rhombohedral Bi1 Sb3 Se1 Te5 (R3m); MACE-MPA-0+D3(BJ) (machine-learned potential); formation energy: -0.20 eV per atom
In2Ga3PSb4 (R3m); PW91; formation energy: -0.12 eV per atom
tetragonal As4 Ba8 H2 O1 (I4/mmm); r²SCAN; formation energy: -1.40 eV per atom
rhombohedral Mo3 N5 Zr2 (R-3m); WC (remark: doubtful: it includes the strain energy of another functional's geometry); formation energy: -1.14 eV per atom
NiCuAl3 (P3m1); PET-OMat-S (machine-learned potential); formation energy: -0.43 eV per atom
monoclinic Ir1 Pd2 Si4 Ti1 (Pm); LDA (remark: doubtful: it includes the strain energy of another functional's geometry); formation energy: -0.53 eV per atom
trigonal Hf1 S2 Se2 Zr1 (P3m1); PBE+D3(BJ); formation energy: -1.52 eV per atom
rhombohedral Al1 In2 N5 Sc2 (R3m); PET-OMAD-S+D3(BJ) (machine-learned potential); formation energy: -1.09 eV per atom
RuPtPd4Si6 (I-42m); PBEsol; formation energy: -0.22 eV per atom
trigonal Be1 Cd1 Se1 Te1 (P3m1); PET-OMat-S (machine-learned potential); formation energy: -0.50 eV per atom
orthorhombic Pb2 S1 Se1 (Imma); MACE-MPA-0 (machine-learned potential); formation energy: -0.56 eV per atom
TiWO5 (Amm2); r²SCAN (remark: doubtful: it includes the strain energy of another functional's geometry); formation energy: -2.61 eV per atom
monoclinic Li3 P1 S2 Se2 (P21); r²SCAN+SOC (remark: doubtful: it includes the strain energy of another functional's geometry); formation energy: -0.97 eV per atom
Hg3SeTe2 (P3m1); PBEsol; formation energy: -0.16 eV per atom
titanium diselenide (TiSe2), ultrathin sheet; PET-OMAD-S (machine-learned potential); formation energy: -1.12 eV per atom
InSb4AlN6 (P3m1); PBE (remark: doubtful: it includes the strain energy of another functional's geometry); formation energy: 0.41 eV per atom
GaAl2BP4 (Cm); SevenNet-l3i5 (machine-learned potential); formation energy: -0.37 eV per atom
rhombohedral O6 Sn1 Ti1 Zn2 (R3); MACE-MPA-0 (machine-learned potential); formation energy: -2.07 eV per atom
InGaNSb (P3m1); PBEsol; formation energy: 0.12 eV per atom
rhombohedral Cd1 Ga5 P4 (R3m); LDA; formation energy: -0.22 eV per atom
Cd3BeS3Se (R3m); PBEsol; formation energy: -0.67 eV per atom
hexagonal Mo2 Se8 Sn1 W1 (P-6m2); PBEsol (remark: doubtful: it includes the strain energy of another functional's geometry); formation energy: -0.46 eV per atom
monoclinic Ca1 Hf1 Mn4 Si4 (C2/m); r²SCAN (remark: doubtful: it includes the strain energy of another functional's geometry); formation energy: -0.45 eV per atom
trigonal Ag1 Cu2 (P-3m1); WC (remark: doubtful: it includes the strain energy of another functional's geometry); formation energy: 0.11 eV per atom